Ba₂LuO₃F (space group P4/nmm); DFT (PBEsol); me* 0.65 m0
C₅H₉Cl₄Hg₂NO₂ (space group P1); r2SCAN+D3(BJ); me* 1.08 m0
Al₅Sb₃Se₃ (space group Pmm2); DFT-LDA; me* 0.20 m0
KB₂AsO₆ (space group R-3), at the lattice parameters of KB₂SbO₆; SCAN; me* 1.07 m0
Pb3ZrTi2O9 (space group Pm), +0.8% uniaxial strain along [001]; DFT (PBEsol) (remark: doubtful); me* 0.99 m0
MgNbOsAl (space group F-43m); DFT (PBEsol) (remark: doubtful: the gap is so narrow that the bands may be inverted); me* 0.29 m0
Cu₂SiSe₃ (space group Cmc2₁); DFT-LDA; me* 0.09 m0
ScTaO₄ (space group I4₁/a), at a pressure of 20 GPa; DFT (PBEsol); me* 1.75 m0
TiGeO₄ (space group I-4), (001)-plane biaxial strain: +1.5%, cell clamped out of plane; r2SCAN meta-GGA; me* 2.26 m0
wolframite-type MgWO₄, ε_biax = -0.5% in the (001) plane; r2SCAN meta-GGA; me* 2.46 m0
Pb₃Sn₃SSe₅ (space group P3m1); TPSS (remark: doubtful: the gap is so narrow that the bands may be inverted); me* 0.16 m0
Y₃GaO₆ (space group Cmc2₁), (001)-plane biaxial strain: +2%, cell clamped out of plane; DFT (PBEsol); me* 0.44 m0
SnGe₄Se₃Te₂ (space group I4mm); LAK; me* 0.20 m0
Hf₃WN₆ (space group Cmc2₁); DFT (PBEsol); me* 0.78 m0
Lu₃CuO₆ (space group P-1), +3% uniaxial deformation along [010]; DFT (PBEsol); me* 1.89 m0
Pb₃Be₃S₂Se₄ (space group Cm); TASK (remark: doubtful); me* 1.06 m0
Sr₂MgBr₆ (space group C2/m); SOGGA; me* 0.33 m0
Ba5Bi2OTe (space group P4/mmm); TASK; me* 0.30 m0
Al₅CuSe₆S₂ (space group R3m); BLYP; me* 0.17 m0
Sr₄ZnCdSn₄O₂S₁₂ (space group P-4); DFT (PBEsol); me* 0.23 m0
CaLa₂Nb₂O₉ (space group I4/mmm); r2SCAN meta-GGA; me* 0.45 m0
PdS6Br2 (space group P-1), -1% uniaxial strain along [001]; r2SCAN+rVV10; me* 1.24 m0
In2Si2O7 (space group Fd-3m), at 15 GPa; r2SCAN meta-GGA; me* 0.33 m0
ordered Si₀.₅Sn₀.₅ (space group I-4), ε_biax = +1.6% in the (001) plane; DFT-LDA; me* 0.12 m0